First-principles data

1. m-hafnium oxide, Ru-for-Hf substitution (Ru<sub>Hf</sub>), net spin moment: 1 μB for charge -3, 0 μB for charge -4, metastable defect configuration for charge -3: r²SCAN (remark: one charge is never the lowest (negative U); such values missed their lab check) lattice relaxation energy in charge state -3, starting from the relaxed structure of charge state -4 1.54 eV, lattice relaxation energy in charge state -4, starting from the relaxed structure of charge state -3 1.59 eV
2. α-quartz silica, Br-for-O substitution (Br<sub>O</sub>), spin-polarized, total moment 1 μB at charge state 0 and 0 μB at charge state -1: HISS (remark: such values missed their lab check) lattice relaxation energy in charge state 0, starting from the relaxed structure of charge state -1 2.85 eV, S<sub>HR</sub> in charge state 0, from the geometry of charge state -1 120, effective vibrational quantum ħΩ at charge 0 along the generalized coordinate Q between charge states 0 and -1 21 meV, lattice relaxation energy in charge state -1, starting from the relaxed structure of charge state 0 1.97 eV, S<sub>HR</sub> in charge state -1, from the geometry of charge state 0 66, effective vibrational quantum ħΩ at charge -1 along the generalized coordinate Q between charge states 0 and -1 26 meV
3. bixbyite indium oxide, Mo-for-In substitution (Mo<sub>In</sub>), 6-fold O-coordinated In site, mean distance 2.19 Å, total magnetic moment 1 μB for q = +2 and 2 μB for q = +1, metastable configuration for q = +2: DD-r2SCAN (remark: such values missed their lab check) lattice relaxation energy in charge state +2, starting from the relaxed structure of charge state +1 0.94 eV, S<sub>HR</sub> in charge state +2, from the geometry of charge state +1 16, effective vibrational quantum ħΩ at charge +2 along the generalized coordinate Q between charge states +2 and +1 56 meV, lattice relaxation energy in charge state +1, starting from the relaxed structure of charge state +2 0.94 eV, S<sub>HR</sub> in charge state +1, from the geometry of charge state +2 17, effective vibrational quantum ħΩ at charge +1 along the generalized coordinate Q between charge states +2 and +1 54 meV
4. beta-silicon nitride [P6<sub>3</sub>/m], Si vacancy (V<sub>Si</sub>), spin-polarized, total moment 1 μB at charge state -3 and 0 μB at charge state -4: DD-r2SCAN (remark: an unsure charge correction; such values missed their lab check) lattice relaxation energy in charge state -3, starting from the relaxed structure of charge state -4 0.86 eV, S<sub>HR</sub> in charge state -3, from the geometry of charge state -4 12, effective vibrational quantum ħΩ at charge -3 along the generalized coordinate Q between charge states -3 and -4 62 meV, lattice relaxation energy in charge state -4, starting from the relaxed structure of charge state -3 0.93 eV, S<sub>HR</sub> in charge state -4, from the geometry of charge state -3 12, effective vibrational quantum ħΩ at charge -4 along the generalized coordinate Q between charge states -3 and -4 67 meV